First-principles data

| Compound | Space group | Method | Remark | E$_{form}$ [eV atom⁻¹] |
|---|---|---|---|---|
| TaTiSi2C4 | P3m1 | PET-OMAD-S (machine-learned potential) | - | -0.07 |
| ScHfB$_4$ | Immm, No. 71 | HSE06 | - | -1.02 |
| NaLi$_2$Ac$_3$Sb$_3$H$_3$ | R3, No. 146 | MACE-MPA-0 (machine-learned potential) | - | -0.84 |
| RbCrF$_6$ | R$\bar{3}$, No. 148 | HSE06 | doubtful | -2.48 |